Computed values

rhombohedral Ag₅NiSn₂ (space group R3m, No. 160), keeping the Cu₅NiSn₂ lattice by r²SCAN → density of states within about 0.2 eV of the Fermi level 0.248 states/eV per atom
hexagonal AlGaPZr₆ (space group P-6, No. 174) by rev-vdW-DF2 → density of states within about 0.2 eV of the Fermi level 0.983 states/eV per atom
Pt3Ni3Cd2 (space group Pmmm) by PBEsol → density of states within about 0.2 eV of the Fermi level 0.947 states/eV per atom, spin polarisation near the Fermi level -31.85 %, shear modulus (Hill average) 64.68 GPa, Young's modulus (Hill average) 174.7 GPa, largest spin moment on one atom 0.524 μB, Poisson's ratio (Hill average) 0.351
hexagonal MoNi₇ (space group P-6m2, No. 187), (0001)-plane biaxial strain: -1% by MVS → density of states within about 0.2 eV of the Fermi level 1.068 states/eV per atom
orthorhombic AsGa₄N₂P (space group Pmm2, No. 25) by r²SCAN+D3(BJ) → density of states within about 0.2 eV of the Fermi level 0.035 states/eV per atom
rhombohedral AsP₃ (space group R3m, No. 160), (0001)-plane biaxial strain: -1.5% by r²SCAN+D3(BJ) → density of states within about 0.2 eV of the Fermi level 0.137 states/eV per atom, mean in-plane stress, positive in tension 1.060 GPa
tetragonal GaIr₂Ti (space group I4/mmm, No. 139) by rSCAN → density of states within about 0.2 eV of the Fermi level 0.240 states/eV per atom, mean Fermi velocity 7.652 10⁵ m/s
monoclinic ordered In₀.₅Ga₀.₅Bi (space group C2/m, No. 12), (001)-plane biaxial strain: +0.8% by LDA → density of states within about 0.2 eV of the Fermi level 0.398 states/eV per atom
Pt3Sn (space group Fm-3m) by r²SCAN → density of states within about 0.2 eV of the Fermi level 0.427 states/eV per atom, mean Fermi velocity 8.430 10⁵ m/s
rhombohedral Al₂CSn (space group R-3m, No. 166), keeping the GaAl₂C lattice by PBEsol → density of states within about 0.2 eV of the Fermi level 0.210 states/eV per atom, mean Fermi velocity 11.30 10⁵ m/s
tetragonal Al₅Ni₂Pt (space group I4/mmm, No. 139), keeping the Fe₅PtNi₂ lattice by HSEsol → density of states within about 0.2 eV of the Fermi level 0.141 states/eV per atom
WFe3Si2 (space group P4/mmm), at 12 GPa by SCAN+rVV10 → density of states within about 0.2 eV of the Fermi level 0.347 states/eV per atom
MgPt4PdSb (space group P4/mmm), -0.75% biaxial strain in the (001) plane by v2-sregTM → density of states within about 0.2 eV of the Fermi level 0.360 states/eV per atom
trigonal CHf₂ (space group P-3m1, No. 164) by AM05 → density of states within about 0.2 eV of the Fermi level 0.651 states/eV per atom, mean Fermi velocity 3.351 10⁵ m/s, shear modulus (Hill average) 69.61 GPa, Young's modulus (Hill average) 180.5 GPa, elastic constant C11 335.1 GPa, elastic constant C12 57.55 GPa
V3AlN (space group Cmcm) by HSE06 → density of states within about 0.2 eV of the Fermi level 0.480 states/eV per atom
tetragonal P₂Rh₂Y (space group P4/nmm, No. 129), uniaxially strained by +2% along [001] by TPSS → density of states within about 0.2 eV of the Fermi level 0.456 states/eV per atom
tetragonal FePtTi₂ (space group P4/mmm, No. 123) by WC → density of states within about 0.2 eV of the Fermi level 0.902 states/eV per atom, mean Fermi velocity 2.729 10⁵ m/s
CrPb (space group P213) by r²SCAN (remark: not the ground state) → density of states within about 0.2 eV of the Fermi level 0.508 states/eV per atom, spin polarisation near the Fermi level 5.92 %, largest spin moment on one atom 3.984 μB
hexagonal U₂Zr (space group P6/mmm, No. 191) by PBEsol → density of states within about 0.2 eV of the Fermi level 1.980 states/eV per atom, mean Fermi velocity 2.041 10⁵ m/s
monoclinic Cd₄Si₂Sr₃ (space group C2/m, No. 12) by SG4 → density of states within about 0.2 eV of the Fermi level 0.369 states/eV per atom
rhombohedral P₂ScZr (space group R-3m, No. 166), uniaxially strained by -2.4% along [0001] by r²SCAN → density of states within about 0.2 eV of the Fermi level 0.359 states/eV per atom, mean Fermi velocity 6.519 10⁵ m/s, energy relative to the unstrained cell 4.870 meV/atom, uniaxial stress, positive in tension -3.457 GPa
tetragonal Ni₈Zn (space group I4/mmm, No. 139) by HSE06 → density of states within about 0.2 eV of the Fermi level 0.221 states/eV per atom, spin polarisation near the Fermi level 2.76 %, largest spin moment on one atom 0.807 μB
rhombohedral Al₂Co₂Ni (space group R3m, No. 160) by PBEsol → density of states within about 0.2 eV of the Fermi level 0.928 states/eV per atom, spin polarisation near the Fermi level -54.07 %, shear modulus (Hill average) 78.53 GPa, Young's modulus (Hill average) 206.1 GPa, elastic constant C11 338.8 GPa, elastic constant C12 128.2 GPa
monoclinic NbS₆VW (space group Cm, No. 8) by LDA → density of states within about 0.2 eV of the Fermi level 0.447 states/eV per atom